Computed values

HfPt2Sn in No. 225
functional: PBEsol+SOC
near-Fermi-level density of states (DOS, window half-width ≈ 0.2 eV): 0.520 states/eV per atom
average band velocity magnitude at E_F: 6.286 10⁵ m/s

LiAg2Si in No. 225
functional: DFT-LDA
near-Fermi-level density of states (DOS, window half-width ≈ 0.2 eV): 0.230 states/eV per atom
average band velocity magnitude at E_F: 11.37 10⁵ m/s

NiCu2Al in No. 10
functional: DFT (PBEsol)
near-Fermi-level density of states (DOS, window half-width ≈ 0.2 eV): 0.443 states/eV per atom
average band velocity magnitude at E_F: 5.489 10⁵ m/s
isotropic shear modulus μ (Hill approximation): 48.85 GPa
E_VRH: 133.3 GPa
Poisson's ratio ν_H in the Hill approximation: 0.365
longitudinal sound speed in the polycrystalline material: 5.505 km s⁻¹

Hf2CSn in P63/mmc, on the lattice of Nb2CSn
functional: DFT (PBEsol)
near-Fermi-level density of states (DOS, window half-width ≈ 0.2 eV): 0.318 states/eV per atom

MgPtSb in F-43m, on the lattice of MgAgSb
functional: DFT (PBEsol)
near-Fermi-level density of states (DOS, window half-width ≈ 0.2 eV): 0.429 states/eV per atom
average band velocity magnitude at E_F: 7.572 10⁵ m/s

BaZn in No. 221
functional: r2SCAN meta-GGA
near-Fermi-level density of states (DOS, window half-width ≈ 0.2 eV): 0.740 states/eV per atom
average band velocity magnitude at E_F: 6.335 10⁵ m/s
free-carrier plasma energy averaged over all directions: 4.946 eV
directionally averaged resistivity–mean free path product: 13.70 10⁻¹⁶ Ω m²

TiMoC in No. 160, lattice parameters set to TiTaC values
functional: DFT (PBEsol)
near-Fermi-level density of states (DOS, window half-width ≈ 0.2 eV): 0.711 states/eV per atom
average band velocity magnitude at E_F: 2.567 10⁵ m/s
free-carrier plasma energy averaged over all directions: 3.245 eV
Drude ħω_p (ab-plane component): 3.146 eV
Drude plasma energy ħω_p along the c axis: 3.436 eV
directionally averaged resistivity–mean free path product: 13.98 10⁻¹⁶ Ω m²

ordered Ta0.5Nb0.5 in No. 221
functional: DFT (PBE)
near-Fermi-level density of states (DOS, window half-width ≈ 0.2 eV): 1.501 states/eV per atom
average band velocity magnitude at E_F: 5.262 10⁵ m/s
isotropic shear modulus μ (Hill approximation): 50.16 GPa
E_VRH: 138.0 GPa
elastic stiffness coefficient c11: 256.4 GPa
elastic stiffness coefficient c12: 148.1 GPa